Simulation summary

At the r²SCAN level, HgInGa₄Se₈ (space group No. 111) shows a volume of 26.7 Å^3/atom.
At the PBEsol level, Ca₂Ir₄GaSi₃ (space group No. 115) shows a volume of 16.8 Å^3/atom.
At the PBEsol level, LaMn₂Si₂N (space group No. 65) (+1% [100] uniaxial strain) shows a DOS near EF (about ±0.4 eV) of 0.692 states/eV per atom, a largest on-site spin moment of 1.894 Bohr magnetons, a ΔE vs. the undeformed cell of 1.163 meV/atom and a uniaxial stress (tension positive) of 2.688 GPa.
According to HSE06, ordered Mg₀.₂Cd₀.₄Hg₀.₄Se (space group No. 20) has a ρ of 6.062 g/cm3, an average nearest-neighbour interatomic distance of 2.638 Å, an a-axis lattice constant of 6.124 Å, a cell parameter along the b axis of 30.56 Å and a c of 6.120 Å.
At the PET-OMat-S (machine-learned potential) level, MgCu2GeTe4 (space group Fmm2) shows a volume of 29.2 Å^3/atom.
At the r2SCAN+D3(BJ) level, C₁₀H₆Br₂AgI₄N₂ (space group No. 2) (using the C₁₀H₆Br₂CuI₄N₂ cell parameters) (remark: doubtful: a missing or small moment may come from starting with too little spin, or none) shows a calculated electronic band gap of 0.00 eV.
At the AM05 level, Pt3CuAl4 (space group Pmmm) shows a volume of 13.9 Å^3/atom.
According to TASK, Ru₄Cu₃Ag₂ (space group No. 44) has a DOS near EF (about ±0.2 eV) of 0.870 states/eV per atom.
According to LDA, Nb₅Se₄ (space group No. 87) has a DOS near EF (about ±0.2 eV) of 0.573 states/eV per atom.
At the PBEsol level, BaSiV₂O₈ (space group No. 164) (remark: without LO-TO splitting) shows a top zone-centre optical mode of 1017 cm-1.
According to OFR2, Rb₂Sc₂Sb₂S (space group No. 139) (using the Rb₂Sc₂Bi₂S cell parameters) has a DOS near EF (about ±0.2 eV) of 0.223 states/eV per atom.
According to PET-OMat-S (machine-learned potential), Cs₂CuNiCl₆ (space group No. 164) (remark: without LO-TO splitting) has a top zone-centre optical mode of 245 cm-1.
At the LDA level, ZrSnSe2Te2 (space group P-3m1) (on the lattice of ZrPtSe2Te2) shows a DOS near EF (about ±0.2 eV) of 0.236 states/eV per atom.
According to HSE06+D3, N₃I (space group No. 36) (external pressure of 4 GPa) has a calculated electronic band gap of 2.48 eV.
At the r²SCAN level, monoclinic BaBiO₃ (space group No. 12) (under biaxial strain of +1.5% in the (001) plane) shows a ΔE vs. the undeformed cell of 3.860 meV/atom and a mean in-plane stress σ∥ (positive = tensile) of 2.662 GPa.
At the HSE06 level, MnNiSeS (space group Pmm2) (+1% uniaxial strain along [010]) shows a DOS near EF (about ±0.2 eV) of 0.243 states/eV per atom and a ⟨vF⟩ of 6.963 10⁵ m/s.